Computed values

compound & symmetry & system & theory & remark & ⁹¹Zr isotropic hyperfine coupling constant [MHz] \\
\hline
monoclinic ZrO2 & P21/c & interstitial C, charge +1, spin 1/2, about C1 symmetry, nucleus: Zr with 7 O at 2.08 to 2.24 Å and 1 C at 2.39 Å, 2.39 Å from the atom with the most spin & DD-PBE0 on HSE06 geometries & this charge is never the stable one; the isotropic part is numerically unsure by about 3 MHz; the isotropic part lacks core polarization & 27.2 \\
HfZrO4 & Pc & Al on Zr's site, polar orthorhombic phase, Hf and Zr in alternate (001) planes, charge 0, spin 1/2, about C1 symmetry, nucleus: Zr with 7 O at 2.00 to 2.47 Å, 2.47 Å from the atom with the most spin & PBEsol on HSE06 geometries & a lower, rearranged state exists; the isotropic part is numerically unsure by about 3 MHz; the isotropic part lacks core polarization & 6.03 \\